DFT results

Crystal  Symmetry  System  Theory  Result
Y₃PdZn₃Ge₂  P31m  neutral Zn on the Ge site, 54-atom cell  LDA  electronic DOS in a window of about ±0.4 eV centered on the Fermi energy 0.444 states/eV per atom
Mg₂CdZnO₄(112̄0)  P3m1  5.0 Å film  r²SCAN  calculated bandgap 2.11 eV
Ti₂Ru  I4/mmm  -  HSE  electronic DOS in a window of about ±0.2 eV centered on the Fermi energy 0.757 states/eV per atom; average v_F 3.820 10⁵ m/s
AgSn₂Bi  P2₁/m  -  GGA-PBEsol  lowest optical phonon frequency at Γ (imaginary shown as negative) 32.03 cm^-1